Computed values

compound, symmetry, system, functional, remark, mean outward shift of the defect site's first shell of neighbours [Å], largest shift of a host atom [Å]
CuMgAs, "P3m1, no. 156", "neutral Cu vacancy (10-fold site), 54-atom cell", r²SCAN, -, -0.041, 0.208
FePdNi, I4mm, "neutral Ni-on-Fe antisite, 27-atom cell", r²SCAN, -, -0.017, 0.070
SnTi3C, "Cmcm, no. 63", "neutral antisite Sn on the C sublattice, 30-atom cell", r²SCAN, -, 0.344, 0.381
Mo3WSe7Te, "Pm, no. 6", "neutral Mo vacancy (next to 6 Se), 24-atom cell", r2SCAN+D3(BJ), -, 0.015, 0.442
Al4ZnFe3, "P4/mmm, no. 123", "neutral antisite Al on the Fe sublattice (site 1 of 3), 32-atom cell", r²SCAN, doubtful, 0.117, 0.117
CuNi2Co, "P4/mmm, no. 123", "neutral antisite Ni on the Co sublattice, 32-atom cell", r²SCAN, -, 0.001, 0.011
Al2GaPt4Y, "R-3m, no. 166", "neutral Y vacancy, 32-atom cell", r²SCAN, -, -0.017, 0.080
CoHfGe, "P-62c, no. 190", "neutral antisite Co on the Hf sublattice, 36-atom cell", GGA-PBEsol, -, -0.066, 0.186
Os4BaSb12, "Im-3, no. 204", "neutral Sb vacancy, 34-atom cell", r²SCAN, -, 0.199, 0.270
AuSbS2, "P-1, no. 2", "neutral S vacancy (2-fold site), 32-atom cell", GGA-PBEsol, -, -0.277, 0.649
Nb2Hf2CN3, "P2/m, no. 10", "neutral antisite N on the C sublattice, 32-atom cell", r²SCAN, -, 0.012, 0.043
ZnLaSi, "I41md, no. 109", "neutral Si vacancy, 30-atom cell", r²SCAN, -, 0.089, 0.124
SnIn3Ag12, "Fmmm, no. 69", "neutral Ag vacancy (next to 8 Ag and 4 In), 32-atom cell", r²SCAN, -, -0.036, 0.097
Zn3Cd2Mg2S7, "P1, no. 1", "neutral antisite Zn on the Cd sublattice (site 2 of 2), 28-atom cell", HSE, -, -0.154, 0.174
NiAs-type magnesium selenide, -, "neutral Se vacancy, 36-atom cell", r²SCAN, -, -0.102, 0.137
InGa5P4As2, Cm, "neutral As-on-P antisite (site 3 of 4), 36-atom cell", r²SCAN, -, 0.059, 0.067
GeSi5, "R3, no. 146", "neutral Si vacancy (site 5 of 6), 48-atom cell", GGA-PBEsol, -, -0.452, 0.527
PtSn3S6Se2, "P3m1, no. 156", "neutral antisite S on the Se sublattice (next to 3 Pt), 36-atom cell", r2SCAN+D3(BJ), -, -0.038, 0.047
Ta2SnSe4, Cm, "neutral Se vacancy (3-fold site), 35-atom cell", r²SCAN, -, -0.078, 2.681
Ru6TaHf5, "Immm, no. 71", "neutral Hf vacancy (site 3 of 3), 24-atom cell", r²SCAN, -, 0.081, 0.140
SrGeV2O8, P-3, "neutral Ge-on-V antisite, 36-atom cell", r²SCAN, -, 0.026, 0.077
WTa4C2N3, "Cm, no. 8", "neutral antisite C on the N sublattice (site 1 of 3), 30-atom cell", r²SCAN, -, -0.004, 0.012
Y2MgCa, "P4mm, no. 99", "neutral Y vacancy (next to 4 Mg and 8 Y), 32-atom cell", r²SCAN, -, -0.028, 0.246
Rh4CuZnGa2, P4/mmm, "neutral Zn-on-Rh antisite, 32-atom cell", r²SCAN, -, 0.043, 0.089
Sn6AuPd8, "R-3, no. 148", "neutral Sn vacancy, 30-atom cell", r²SCAN, -, -0.028, 0.397
Zr2Hf2S3Se5, "P1, no. 1", "neutral S vacancy (site 2 of 3), 48-atom cell", r2SCAN+D3(BJ), -, 0.372, 0.393
thallium(I) oxide (Tl2O), "R-3m, no. 166", "neutral Tl vacancy (site 1 of 2), 24-atom cell", r2SCAN+rVV10, -, 0.220, 0.220
Zr3N2, "R3m, no. 160", "neutral N vacancy (site 1 of 2), 35-atom cell", r²SCAN, -, 0.039, 0.103
CaSrSi, "P31m, no. 157", "neutral antisite Ca on the Sr sublattice, 27-atom cell", GGA-PBEsol, -, -0.025, 0.042
Al3Ga5Se4S4, "P3m1, no. 156", "neutral antisite Ga on the S sublattice (site 2 of 4), 48-atom cell", r2SCAN+D3(BJ), -, 0.211, 0.268
Au3TaSe4, P-43m, "neutral Se-on-Au antisite, 32-atom cell", r²SCAN, -, 0.281, 0.302
HgZn2SSe2, P3m1, "neutral Hg-on-Zn antisite (next to 3 S and 1 Se), 24-atom cell", HSE, -, 0.145, 0.192